First-principles data

ordered HgBr$_{0.5}$I$_{0.5}$ [I4mm, No. 107], (110) in-plane biaxial strain of +2% by r2SCAN → mean electron effective mass 0.34 m_e
ZrCe$_{2}$O$_{6}$ [Immm, No. 71], +1.5% biaxial strain parallel to (100), zero out-of-plane strain by PBE (remark: doubtful) → hole mass (harmonic mean over directions) 1.637 m_e
SnGeSi4 [P3m1] by PBE → volume 23.3 Å³/atom
NaVOF3 [C2/m] by PBE+U → net magnetic moment 0.17 μB/atom